First-principles data

Task: estimate the PBEsol result for a Ta dopant on an Al site in NiAs-type AlAs in #194 (on 1 of 18 sublattice sites).
Answer: mean density of states in a window of roughly ±0.4 eV centred on E_F 0.243 states/eV per atom

Q: What does WC give for NbW2Mo in Fm-3m?
A: The mean density of states in a window of roughly ±0.4 eV centred on E_F is 0.444 states/eV per atom.

Q: What does optB88-vdW give for In substituting for Pd in CaPdAl6 in P4/mmm (1 in 4)?
A: The mean density of states in a window of roughly ±0.4 eV centred on E_F is 0.268 states/eV per atom.

Task: estimate the PBEsol result for Si substituting for Sb in Zr6VSb2 in P31m (1 in 6).
Answer: mean density of states in a window of roughly ±0.4 eV centred on E_F 0.875 states/eV per atom

Q: What does PBEsol give for a neutral Sr vacancy in SrZn2AlSi in I4mm (25-atom cell)?
A: The mean density of states in a window of roughly ±0.4 eV centred on E_F is 0.294 states/eV per atom.

Task: estimate the HSEsol result for NbPdSi in Pnma.
Answer: mean density of states in a window of roughly ±0.4 eV centred on E_F 0.415 states/eV per atom

Q: What does PBEsol give for a Pb dopant on a Mg site (14-fold site) in Ba4Mg3Ag in #123 (on 1 of 12 sublattice sites)?
A: The mean density of states in a window of roughly ±0.4 eV centred on E_F is 0.902 states/eV per atom.

Task: estimate the r²SCAN+D3(BJ) result for a Sn dopant on a Zr site (next to 6 Te) in Zr3Se2Te4 in #164 (on 1 of 12 sublattice sites).
Answer: mean density of states in a window of roughly ±0.4 eV centred on E_F 0.257 states/eV per atom

Task: estimate the r²SCAN+D3(BJ) result for YAlSi in #109.
Answer: mean density of states in a window of roughly ±0.4 eV centred on E_F 0.197 states/eV per atom

Q: What does PBEsol give for a Pb dopant on a Mg site (site 2 of 6) in Mg4YCu in #65 (on 1 of 32 sublattice sites)?
A: The mean density of states in a window of roughly ±0.4 eV centred on E_F is 0.527 states/eV per atom.

Q: What does HSE06 give for Ta3Co5 in #65?
A: The mean density of states in a window of roughly ±0.4 eV centred on E_F is 0.438 states/eV per atom.

Task: estimate the HSE06 result for a Cd dopant on a Ga site in Y2Rh3GaGe4 in #115 (on 1 of 4 sublattice sites).
Answer: mean density of states in a window of roughly ±0.4 eV centred on E_F 0.361 states/eV per atom

Task: estimate the TASK result for Ti substituting for Ta (site 2 of 2) in HfTa2NbC4 in Pmm2 (1 in 8).
Answer: mean density of states in a window of roughly ±0.4 eV centred on E_F 0.288 states/eV per atom

Task: estimate the SOGGA result for Ti3Te in #223.
Answer: mean density of states in a window of roughly ±0.4 eV centred on E_F 1.375 states/eV per atom

Task: estimate the EV93 result for Mn6CoPt in #123 (remark: doubtful).
Answer: mean density of states in a window of roughly ±0.4 eV centred on E_F 0.777 states/eV per atom, spin polarization near the Fermi level -18.07 % and largest single-site spin moment (m_max) 2.905 Bohr magnetons

Q: What does LDA give for Ba2MgZn3Ga4 in #115?
A: The mean density of states in a window of roughly ±0.4 eV centred on E_F is 0.517 states/eV per atom.